## Li₂PbSn [F4̄3m]
DFT (LDA) results
lowest q = 0 optical phonon frequency ν_opt (minus sign if imaginary): 93.56 cm-1

## C10H8Br2Fe [P21]
rVV10 results
lowest q = 0 optical phonon frequency ν_opt (minus sign if imaginary): 28.20 cm-1

## Al₅Sc₃ [Cmmm]
DFT (r2SCAN) results
lowest q = 0 optical phonon frequency ν_opt (minus sign if imaginary): 90.69 cm-1

## CsAgZnSe₂ [Cmme]
MACE-MPA-0 (machine-learned potential) results
lowest q = 0 optical phonon frequency ν_opt (minus sign if imaginary): 24.28 cm-1

## Nb₂CrFe₃ [P6₃/mmc]
DFT-PBEsol results
lowest q = 0 optical phonon frequency ν_opt (minus sign if imaginary): 99.28 cm-1

## ordered Zn₀.₆Hg₀.₄S₀.₈Se₀.₂ [I4̄m2]
PET-OMat-S (machine-learned potential) results
lowest q = 0 optical phonon frequency ν_opt (minus sign if imaginary): 12.47 cm-1

## TiMoMgC [P6₃mc]
hybrid DFT (HSE06) results
lowest q = 0 optical phonon frequency ν_opt (minus sign if imaginary): 60.59 cm-1

## NaNi₂In₂ [C2/m]
DFT (r2SCAN) results
lowest q = 0 optical phonon frequency ν_opt (minus sign if imaginary): 101.4 cm-1

## C₂₀H₂₀F₆O₄PS₁₂ [P1̄]
rVV10 results
lowest q = 0 optical phonon frequency ν_opt (minus sign if imaginary): 36.01 cm-1

## Gd3Pt2AuIn3 [P-62m]
SevenNet-l3i5 (machine-learned potential) results
lowest q = 0 optical phonon frequency ν_opt (minus sign if imaginary): 54.70 cm-1

## AsNiO₃ [Pnma]
PET-OMat-S (machine-learned potential) results
remark: not the ground state
lowest q = 0 optical phonon frequency ν_opt (minus sign if imaginary): 47.71 cm-1

## ScV₂O₆ [C2/m]
SevenNet-0 (machine-learned potential) results
lowest q = 0 optical phonon frequency ν_opt (minus sign if imaginary): -322.6 cm-1

## C₁₀H₁₂N₂O₈S₂ [P1̄]
r2SCAN+D3(BJ) results
lowest q = 0 optical phonon frequency ν_opt (minus sign if imaginary): 56.30 cm-1

## C₆H₈N₂O₂ [P2₁/c], at 3 GPa
r2SCAN+D3(BJ) results
lowest q = 0 optical phonon frequency ν_opt (minus sign if imaginary): 70.19 cm-1

## RbTlHg₂Sb₂ [P3̄m1]
DFT-PBEsol results
lowest q = 0 optical phonon frequency ν_opt (minus sign if imaginary): -33.88 cm-1

## CuInSnTe4 [I-4]
MACE-MPA-0 (machine-learned potential) results
lowest q = 0 optical phonon frequency ν_opt (minus sign if imaginary): 47.56 cm-1